r2SCAN run on ordered Na0.875Li0.125 in P4/nmm, no. 129, (108) face (remark: perhaps lowered by a distortion) finished: specific surface energy = 0.25 J/m^2
HSE06 run on Nb2SrO4 in Pbcm, no. 57 finished: theoretical minimum vertical gap between the valence and conduction bands = 2.27 eV, density = 6.02 g cm⁻³, decomposition energy ΔE_d (compound minus competing phases) = 22 meV/atom
r2SCAN+rVV10 run on spinel Sn2GeN4, (311) face finished: specific surface energy = 1.91 J/m^2
SCAN run on NbVO5 in P4/n finished: E_form = -2.74 eV atom⁻¹
r2SCAN run on Pt3Ni2Mn in Cmmm, no. 65, (010) face finished: specific surface energy = 2.27 J/m^2
r2SCAN run on Os2TaHf3N in Fd-3m, no. 227 finished: density = 16.29 g cm⁻³, decomposition energy ΔE_d (compound minus competing phases) = -21 meV/atom, cohesive energy of the solid = 7.89 eV atom⁻¹, total density of states (TDOS) at E_F = 0.45 per eV per atom
r2SCAN run on Co2WTi3O in Fd-3m, no. 227, (100) face finished: specific surface energy = 2.85 J/m^2
r2SCAN run on Rh4Y5Ge10 in P4/mbm, no. 127, (310) face finished: specific surface energy = 1.39 J/m^2
r2SCAN+rVV10 run on ZrHf2O5S in P2_1/c, no. 14 finished: bulk modulus K = 171 GPa
r2SCAN+rVV10 run on Ba40MoCBi15O15 in Cm, no. 8, (011) face finished: specific surface energy = 0.49 J/m^2
r2SCAN+U run on Cu7PbCa8F32 in Cmmm, no. 65 (remark: the magnetic order is undecided) finished: maximum local magnetic moment = 0.80 μ_B, volume magnetization μ_0M = 0.02 T, lowest energy among non-FM spin configurations, referenced to FM = 0.0 meV per magnetic atom
r2SCAN+U+rVV10 run on V2TeO8 in P-3, no. 147 finished: cell volume per atom = 14.1 Å3/atom